Calculated properties

## SiH2I2 adsorbed on Si-terminated tetragonal MoSi2(112) precovered with 12.1 O per nm², 1.24 nm² cell
rev-vdW-DF2 results
remark: the surface itself rearranges; the layer has a lower arrangement that the search missed; may include a further rebuilding of the surface
shortest adsorbate-to-substrate I–Si bond distance: 2.89 Å
maximum I–Si bond distance in the adsorbate: 2.52 Å
maximum Si–H bond distance in the adsorbate: 1.49 Å